DFT results

Formula & Symmetry & System & Method & Remark & Result & experiment \\
\hline
Ni2Ge & P63/mmc & Mn substituting for Ge, 25% Mn & DFT-HSE06 & doubtful: the cells may be in different spin or electronic states, so their differences needn't come from the stated change & electronic DOS in a window of about ±0.4 eV centered on the Fermi energy 0.368 states/eV per atom; spin polarisation in the vicinity of the Fermi level -28.96 %; total spin moment m_s of the cell 8.153 μB & - \\
RbNa₂Au₃Bi₂ & R3̄m & - & r²SCAN-L & - & theoretical largest E_g near the Fermi energy 0.332 eV; theoretical gap between the highest occupied and lowest unoccupied levels 0.332 eV & - \\
Zr₂CoNi & P2₁/m & - & DFT-r2SCAN & - & electronic DOS in a window of about ±0.4 eV centered on the Fermi energy 0.773 states/eV per atom & - \\
Be₂Hf & Cmmm & - & DFT-r2SCAN & - & theoretical band gap E_g 0.00 eV & - \\
Ga₆TeSe₂S₃ & P3m1 & substitutional silicon impurity at the gallium site (site 5 of 6), 5.56% Si doping & r²SCAN0 & doubtful & total spin moment m_s of the cell 0.500 μB; highest spin magnetic moment among all atomic sites 0.039 μB & - \\
Y₆GaBi₂ & P31m & - & DFT-PBEsol & - & electronic DOS in a window of about ±0.4 eV centered on the Fermi energy 1.386 states/eV per atom & - \\
zinc-blende BeS & F-43m & Bi substituting for Be, 3.7% Bi & DFT-r2SCAN & - & lattice parameter a 4.936 Å; mean dopant–neighbour distance over the 4 closest atoms 2.600 Å; relative change in volume per atom 3.943 % & - \\
RhNiAl₂ & Fm3̄m & - & DFT-PBEsol & - & formation enthalpy -0.83 eV atom⁻¹ & - \\
CdZn₂STe₂ & C222 & - & DFT-PBEsol & - & bulk modulus B 59 GPa & - \\
TiSn3S7Te & P3m1 & As substituting for S (site 2 of 7), 1 in 21 & HSE06+D3(BJ) & - & ΔE_sub 2.23 eV & - \\
(100) Ca₂ZrO₄ surface & Pbam & film 11.4 angstroms in thickness & DFT-HSE06 & - & CBM depth below vacuum 2.82 eV & - \\
Ba2MgBi2 & Cmc21 & (100) surface, 9.9 Å film & MS-PBEl & - & valence band maximum below the vacuum level 3.34 eV & - \\
(100) UCuAs₂ surface & P4/nmm & film 7.8 angstroms in thickness & DFT (LDA) & - & net magnetization 0.47 μ_B/atom & - \\
(110) Cr₃CAs surface & Cmcm & film 8.4 angstroms in thickness & DFT-HSE06 & not the ground state & electronic DOS in a window of about ±0.2 eV centered on the Fermi energy 0.269 states/eV per atom; spin polarisation in the vicinity of the Fermi level 30.81 %; highest spin magnetic moment among all atomic sites 3.239 μB & - \\
TiCoGe & - & (101̄0)-oriented slab, ~10 Å thick, indexed on the ordered crystal's axes, outermost Co replaced by Mo & DFT-PBEsol & - & average nearest-neighbor distance 2.417 Å; height difference Δz between the highest and lowest atoms 9.374 Å; substituent–host nearest-neighbor distance in the film 2.437 Å & - \\
NiGaO3 & R-3 & (100) surface, 8.2 Å film & DFT-PBEsol & - & highest spin magnetic moment among all atomic sites 0.762 μB & - \\
AgCu₄Sn & F4̄3m & substitutional lead impurity at the tin site, 1 in every 4 substituted & DFT-r2SCAN & - & lattice parameter a 7.006 Å; mean dopant–neighbour distance over the 16 closest atoms 2.966 Å; relative change in volume per atom 1.259 % & - \\
Y₅SiSe₅ & C2/m & - & OFR2 & - & electronic DOS in a window of about ±0.4 eV centered on the Fermi energy 0.219 states/eV per atom & - \\
ordered Cd₀.₂Hg₀.₆Zn₀.₂Te & Cm & neutral tellurium vacancy (site 4 of 5), 30-atom cell, μ_i = μ_i(pure element) & DFT-HSE06 & doubtful: it includes the strain energy of another functional's geometry & E_form 2.88 eV & - \\
La₂PdCu₃Ge₄ & P4̄m2 & neutral germanium on the copper site (5-fold site), 30-atom host supercell & DFT-r2SCAN & - & electronic DOS in a window of about ±0.4 eV centered on the Fermi energy 0.368 states/eV per atom & - \\
NaMgLaTeO6 & P21/m & Li substituting for Na, 1 in 4 & DFT-PBEsol & - & lattice parameter a 5.560 Å; cell parameter along the b axis 5.528 Å; cell length c 7.838 Å; mean dopant–neighbour distance over the 7 closest atoms 2.525 Å; relative change in volume per atom -0.462 % & - \\
In3Al2N5 & R-3m & neutral In-on-Al antisite, 70-atom cell & SCAN0 & - & theoretical largest E_g near the Fermi energy 3.547 eV; theoretical gap between the highest occupied and lowest unoccupied levels 3.547 eV & Al0.40In0.60N (alloy, P63mc): optical gap 2.3 eV (film, 298 K, apparent gap, high residual carrier concentration, optical transmittance) \\
Ti2Ta3Ge3 & P63/mcm & neutral Ti-on-Ta antisite, 32-atom cell & mBEEF & doubtful: the cells may differ in a second way, such as a distortion that only some of them made, so their differences needn't come from the stated change & electronic DOS in a window of about ±0.4 eV centered on the Fermi energy 0.658 states/eV per atom & - \\
Ga3Al2NP4 & Cm & (010) surface, 7.5 Å film & rMS-RPBEl & doubtful: it includes the strain energy of another functional's geometry & surface energy 0.68 J/m^2 & - \\
(101̄0) Ti₂NbRu₆Al₃ surface & P3̄m1 & film 3.7 angstroms in thickness & DFT-HSE06 & - & theoretical band gap E_g 0.00 eV & - \\
orthorhombic LaTiO₃ & Pnma & - & r²SCAN+rVV10 & doubtful & electronic DOS in a window of about ±0.4 eV centered on the Fermi energy 0.481 states/eV per atom & - \\
CaV₃Sb₄ & Fmmm & - & DFT (LDA) & - & electronic DOS in a window of about ±0.4 eV centered on the Fermi energy 0.817 states/eV per atom & - \\
(001) Pb₈Te surface & I4/mmm & film 10.0 angstroms in thickness & DFT-r2SCAN & - & surface energy 0.26 J/m^2 & - \\
MoN & P6₃/mmc & substitutional arsenic impurity at the molybdenum site (site 1 of 2), 1 in every 16 substituted & PET-MAD-S 1.6 (machine-learned potential) & - & ΔE_sub 3.09 eV & - \\
Ag₂In₂GeO₆ & C2/m & neutral oxygen vacancy (4-fold site), 33-atom host supercell & DFT-r2SCAN & - & mean outward NN displacement Δr around the defect -0.172 Å; largest host-atom relaxation distance 0.582 Å & - \\
Zr₄Rh₃Co & Pm & - & DFT (LDA) & - & theoretical band gap E_g 0.00 eV & - \\
Pt₃Cu₄ & I4/mmm & - & DFT-r2SCAN & - & V/N 13.1 A^3/atom & - \\